First-principles data

Compound & Space group & System & Method & Remark & Result \\
\hline
MoPt2 & Immm & +0.8% biaxial strain in the (100) plane & MEAM (force field) & - & strain energy 2.363 meV atom⁻¹; avg. in-plane stress (+ = tension) 3.058 GPa \\
theta-Al2O3 & C2/m & -1% biaxial strain in the (001) plane & rigid-ion Morse (force field) & - & strain energy 1.708 meV atom⁻¹; avg. in-plane stress (+ = tension) -3.050 GPa \\
alpha-lead dioxide & Pbcn, No. 60 & under uniaxial strain of +1% in the [100] direction & SCAN & - & strain energy 0.707 meV atom⁻¹; applied uniaxial stress (σ > 0 for tension) 1.161 GPa \\
TiSnPtS₆ & R3, No. 146 & biaxially strained by +2.4% in the (0001) plane, cell otherwise fixed & SevenNet-0+D3(BJ) (machine-learned potential) & doubtful: it relaxed to a cell whose proportions differ from the given one's by over 8% & strain energy 9.214 meV atom⁻¹; avg. in-plane stress (+ = tension) 3.033 GPa \\
AgCu₂SbTe₄ & I4̄2m, No. 121 & (110) in-plane biaxial strain of -1.5% & HSE06 & - & strain energy 3.575 meV atom⁻¹; avg. in-plane stress (+ = tension) -1.290 GPa \\
CuBiOTe & P4/nmm, No. 129 & under uniaxial strain of -1.5% in the [100] direction & HSE06 & - & strain energy 1.522 meV atom⁻¹; applied uniaxial stress (σ > 0 for tension) -1.675 GPa \\
Na₃H₂At & I4/mmm, No. 139 & biaxially strained by +2% in the (001) plane, cell otherwise fixed & MS-PBEl & - & strain energy 3.296 meV atom⁻¹; avg. in-plane stress (+ = tension) 1.069 GPa \\
zinc-blende BeSe & F-43m & +1.6% biaxial strain in the (110) plane, other dimensions held & PBEsol & - & strain energy 4.609 meV atom⁻¹; avg. in-plane stress (+ = tension) 2.996 GPa \\
Cu2HgSnS4 & I-42m & -1% uniaxial strain along [110] & vdW-DF & - & strain energy 0.431 meV atom⁻¹; applied uniaxial stress (σ > 0 for tension) -0.581 GPa \\
SnSb₂Te₄ & R3̄m, No. 166 & (0001) in-plane biaxial strain of -2.4% & r²SCAN+rVV10 & - & strain energy 9.174 meV atom⁻¹; avg. in-plane stress (+ = tension) -1.929 GPa \\
ZnHgS2 & Pmn21 & +1.5% biaxial strain in the (001) plane, other dimensions held & PBEsol & - & strain energy 4.860 meV atom⁻¹; avg. in-plane stress (+ = tension) 2.188 GPa \\
barium nickelate & P6₃mc, No. 186 & +3% [112̄0] uniaxial strain, lateral dimensions fixed & mBEEF & - & strain energy 5.048 meV atom⁻¹; applied uniaxial stress (σ > 0 for tension) 4.114 GPa \\
In7N2P4As & R3m & -2.25% uniaxial strain along [11-20], other dimensions held & r²SCAN+D4 & - & strain energy 4.586 meV atom⁻¹; applied uniaxial stress (σ > 0 for tension) -2.953 GPa \\
AlAs & P42/mnm & -1.2% uniaxial strain along [110] & r2SCAN & - & strain energy 0.826 meV atom⁻¹; applied uniaxial stress (σ > 0 for tension) -0.901 GPa \\
GaBr₂I & P6₃/mmc, No. 194 & (112̄0) in-plane biaxial strain of -0.5% & LDA & doubtful: it relaxed to a cell whose proportions differ from the given one's by over 8% & strain energy 0.169 meV atom⁻¹; avg. in-plane stress (+ = tension) -0.143 GPa \\
rock-salt magnesium selenide & Fm3̄m, No. 225 & -3% [111] uniaxial strain, lateral dimensions fixed & PBEsol+D3 & - & strain energy 7.805 meV atom⁻¹; applied uniaxial stress (σ > 0 for tension) -4.059 GPa \\